DFT results

amorphous TiO2 with 4.1 OH/nm², Mo(C6H6)2 adsorbed, A = 1.46 nm², P = 10 Pa by transition-state theory on rev-vdW-DF2//r2SCAN+rVV10 (remark: not checked against measurements; a structure isn't fully relaxed; an electron probably moves on adsorption; one patch of a glass that a learned potential made; the adsorbed molecule is an ion) → log10(equilibrium coverage) of the molecularly adsorbed species at 250 °C, as a fraction of sites and with reactions neglected -2.2